First-principles data

Ga4AlSb5 (Imm2); SCAN (remark: doubtful: the gap is so narrow that the bands may be inverted); direction-averaged hole mass m<sub>h</sub> (harmonic mean) 0.047 m0
Li2Ga2SeS3 (C2); GGA-PBEsol; direction-averaged hole mass m<sub>h</sub> (harmonic mean) 0.551 m0; shear modulus (VRH average) 20.47 GPa; E<sub>VRH</sub> 53.26 GPa; highest phonon frequency at q = 0 for the cell used in the calculation 379.1 cm⁻¹; ΔH<sub>mix</sub> relative to LiGaS<sub>2</sub> (I-42d) and LiGaSe<sub>2</sub> (I-42d) 2.790 meV/atom; ν<sub>VRH</sub> 0.301
LaTeO3F (P-1); GGA-PBEsol; direction-averaged hole mass m<sub>h</sub> (harmonic mean) 1.559 m0; shear modulus (VRH average) 16.17 GPa; E<sub>VRH</sub> 40.75 GPa; highest phonon frequency at q = 0 for the cell used in the calculation 760.0 cm⁻¹; ν<sub>VRH</sub> 0.260; polycrystalline longitudinal sound velocity 3.223 km s⁻¹
RbGaC<sub>2</sub>O<sub>6</sub> (#148); GGA-PBEsol (remark: doubtful); direction-averaged hole mass m<sub>h</sub> (harmonic mean) 4.277 m0